DFT results

| Compound | Case | Method | Remark | ⁶⁷Zn quadrupolar coupling constant C_Q [MHz] |
|---|---|---|---|---|
| low-density a-InGaZnO<sub>4</sub> model with ρ = 4.75 g·cm⁻³ | Zn atom (bonded to 4 O at 1.86 to 2.08 Å), defect-free, quenched sample 6 | LAK on r2SCAN geometries | such values missed their lab check; a learned potential made the glass | -23.9 |